DFT results

* monoclinic MnFe2Ni3 (C2/m): MACE-MPA-0 (machine-learned potential) V/N 11.4 Å^3/atom
* BeHg3Zn2S6 (Cm): PBEsol V/N 21.3 Å^3/atom